Simulation summary

MgMn2O8 in P-3m1, No. 164, 2D slab, 2 layers thick | r2SCAN+D3(BJ) | cleavage energy 0.3 J/m²